Simulation summary

r2SCAN+rVV10 predicts that Ba2CdB2O6 [R-3m] has a theoretical lowest direct band-gap energy E_dir of 3.827 eV.
HSE06 hybrid DFT gives RuAsSe [P21] a theoretical lowest direct band-gap energy E_dir of 1.971 eV.
HSE06 hybrid DFT predicts that a sheet of CdCl2 has a theoretical lowest direct band-gap energy E_dir of 5.166 eV.
HSE06 hybrid DFT predicts that Ge6SSe4Te [Cm] (at 4.5 GPa) has a theoretical lowest direct band-gap energy E_dir of 0.345 eV.